Simulation summary

crystal; space group; case; theory; result
α-La2WO6; -; -; r²SCAN; "wavenumber of the most intense infrared band 334 cm⁻¹; intensity of the strongest infrared line 1679 km/mol; summed IR intensity ΣI_IR 10179 km/mol; largest ω_LO among the polar modes 913 cm⁻¹"
Li5TaO5; C2/c; holes; HSE06 + spin-orbit coupling; "thermopower S with 1e+18 carriers/cm³ at 600 K 828 μV K⁻¹; thermopower S with 1e+19 carriers/cm³ at 600 K 629 μV K⁻¹; thermopower S with 1e+20 carriers/cm³ at 600 K 431 μV K⁻¹; thermopower S with 1e+21 carriers/cm³ at 600 K 233 μV K⁻¹"
CsLaCdTe3; Cmcm; at 300 K; r²SCAN+rVV10; "grain-interior phonon thermal conductivity parallel to a at 100 nm grain size 1.1 W/m·K; single-grain lattice thermal conductivity κ_l (b axis, 100 nm grain) 0.31 W/m·K; intragranular κ_lat along the c axis (grain size 100 nm) 0.73 W/m·K"
Ca3 O8 Ta2; Cmce; at 300 kelvin; r²SCAN; "lattice thermal conductivity 4.5 W/m·K; phonon thermal conductivity of the isotopically pure crystal 4.5 W/m·K; lattice thermal conductivity including grain-boundary scattering (100 nm grains) 2.9 W/m·K; lattice thermal diffusivity (D_lat) 2.1 mm²/s; volumetric heat capacity at constant volume 2.12 MJ/(m³ K); heat-capacity-weighted anharmonic phonon linewidth as a percentage of frequency 2.2"